Calculated properties

amorphous SiO2 with 4.1 OH/nm², reaction MoF6 → MoF5* + F* at a full inhibitor layer of butylphosphonic acid (bound by BuPO3H2 + OH* → PC4H10O3* + H2O; 3.4 per nm²), 1.45 nm² periodic slab, gas held at 10 Pa | transition-state theory on HSE06-D3(BJ)//r2SCAN+rVV10 (remark: not checked against measurements; an unconfirmed saddle; one patch of a glass that a learned potential made; the product can fall back, so it assumes a further step that takes 1 s; the slab has a lower form; with estimated vibrations) | log10 of the site-normalised net rate (s⁻¹) at 250 °C, parallel reactions not considered -16.4 | log10 of the site-normalised net rate (s⁻¹) at 400 °C, parallel reactions not considered -15.5 | log10 of the site-normalised net rate (s⁻¹) at 550 °C, parallel reactions not considered -14.9
NH2/NH-terminated amorphous Si3N4 (4.3 NH2/nm², 4.3 NH/nm²), reaction NH2* + Hhfac → hfac* + NH3 (Hhfac = hexafluoroacetylacetone (enol)), 1.16 nm² periodic slab, gas held at 10 Pa | transition-state theory on rev-vdW-DF2//r2SCAN+rVV10 (remark: this method missed its lab check on sticking probabilities; a lower path may exist; its edge-sharing tetrahedra may be unusually reactive; one patch of a glass that a learned potential made; the slab has a lower form) | log10 of the site-normalised net rate (s⁻¹) at 150 °C, parallel reactions not considered -2.8 | log10 of the site-normalised net rate (s⁻¹) at 250 °C, parallel reactions not considered -2.5 | log10 of the site-normalised net rate (s⁻¹) at 350 °C, parallel reactions not considered -2.3 | log10 of the site-normalised net rate (s⁻¹) at 450 °C, parallel reactions not considered -2.2